{"compound": "H₃C–SiH₃ bond insertion by GeFCl", "method": "ωB97M-V (PySCF)", "triplet energy of the inserting species relative to its singlet [kJ/mol]": 320.00}
{"compound": "the insertion of AlCl into H3Si-SiH3", "method": "MP2 (Psi4)", "triplet energy of the inserting species relative to its singlet [kJ/mol]": 268.63}
{"compound": "the insertion of SiFCl into H3Si-GeH3", "method": "ωB97M-V (Psi4, def2-TZVPD, basis: jun-cc-pV(T+d)Z)", "triplet energy of the inserting species relative to its singlet [kJ/mol]": 288.73}
{"compound": "the insertion of AlCl into H3C-SiH3", "method": "HSE06 (PySCF)", "triplet energy of the inserting species relative to its singlet [kJ/mol]": 269.79}